{"compound": "Ru(0001)-p(2×2)-O (θ = 1/4, hcp sites)", "system": "C atom (bonded to 2 H and 2 C; one of 2 alike) of intact adsorbed BuNH2, coverage 0.99 × 10¹⁴ cm⁻²", "method": "r2SCAN+rVV10", "shortest C–H bond length [angstrom]": 1.09, "maximum C–H bond length [angstrom]": 1.10, "interatomic distance between bonded C atoms [angstrom]": 1.52, "vertical position with respect to the top non-H surface atom prior to adsorption [angstrom]": 2.9}
{"compound": "hydroxylated monoclinic HfO2(-111), with 2.3 terminal OH and 2.3 bridging OH per nm²", "system": "C atom (in C6H17HfN2O; bonded to 3 H and N; one of 2 alike) of the adsorbed product of the step O-Hf(NEtMe)3* + H2O → O-Hf(NEtMe)2(OH)* + HNEtMe (earlier: Hf(NEtMe)4 binds at O-H and loses NEtMe as HNEtMe), coverage 0.76 per nm²", "method": "r2SCAN+rVV10", "remark": "the product may have lower forms", "shortest C–H bond length [angstrom]": 1.09, "maximum C–H bond length [angstrom]": 1.10, "interatomic distance between bonded C and N atoms [angstrom]": 1.45, "vertical position with respect to the top non-H surface atom prior to adsorption [angstrom]": 3.8}
{"compound": "α-cristobalite SiO2(101) with 4.9 Q³ silanols/nm²", "system": "C atom (in a molecule with no bond to the surface; bonded to 2 H and 2 C) of intact adsorbed EtCOOH, coverage 0.61 × 10¹⁴ cm⁻²", "method": "r2SCAN+rVV10", "shortest C–H bond length [angstrom]": 1.09, "maximum C–H bond length [angstrom]": 1.10, "minimum C–C bond length [angstrom]": 1.50, "maximum bond distance r_max(C–C) [angstrom]": 1.52, "vertical position with respect to the top non-H surface atom prior to adsorption [angstrom]": 2.0}
{"compound": "Mo(110), with half a layer of O in threefold hollows (2×1)", "system": "C atom (bonded to 3 H and C; one of 2 alike) of intact adsorbed acetone, coverage 0.89 per nm²", "method": "r2SCAN+rVV10", "shortest C–H bond length [angstrom]": 1.09, "maximum C–H bond length [angstrom]": 1.10, "interatomic distance between bonded C atoms [angstrom]": 1.48, "vertical position with respect to the top non-H surface atom prior to adsorption [angstrom]": 2.6}